Compound, Symmetry, Case, Method, Result
W3Zr4MoSi8, Pm, -, DFT-r2SCAN, "near-Fermi-level density of states (DOS, window half-width ≈ 0.4 eV) 0.493 states/eV per atom"
ordered Hf0.75Ti0.25N, R-3m, -, optB88-vdW, "near-Fermi-level density of states (DOS, window half-width ≈ 0.2 eV) 0.324 states/eV per atom"
PaOBr3, C2/m, +1.2% shear strain between [100] and [010], r2SCAN+D3(BJ), lowest Γ-point phonon frequency excluding acoustic modes (imaginary reported as negative) 24.98 cm⁻¹
Ir4InCuO8, F-43m, +1.2% [110] uniaxial strain, MACE-MPA-0 (machine-learned potential), volume per atom 12.4 A^3/atom
TiTaAl4, Imma, +2.4% biaxial strain in the (100) plane, SevenNet-0 (machine-learned potential), elastic strain energy 4.874 meV atom⁻¹; mean in-plane normal stress in the tension-positive convention 1.924 GPa
TiZr2HfN4, C2/m, -, rev-vdW-DF2, "near-Fermi-level density of states (DOS, window half-width ≈ 0.2 eV) 0.380 states/eV per atom"
Zn2Be2S3Se, P3m1, -, SCAN, volume per atom 17.7 A^3/atom
Au6AgRbS4, Cm, -1% [010] uniaxial strain, PET-OMat-S (machine-learned potential), elastic strain energy 1.366 meV atom⁻¹; axial stress under uniaxial loading (tensile positive) -1.562 GPa
Hf3V2N5, Immm, on the lattice of Hf3Zr2N5, DFT (LDA), calculated energy gap 0.00 eV
Fe2RhCo, P4/mmm, -, DFT-PBEsol, magnetic moment 2.14 μB/atom
TaTiBa2O6, P4/mmm, -, DFT-PBE, elastic stiffness coefficient c33 308.2 GPa; elastic stiffness coefficient c44 105.1 GPa
Al2B3N2P3, Cm, +3% [010] uniaxial strain, MACE-MPA-0 (machine-learned potential), volume per atom 12.5 A^3/atom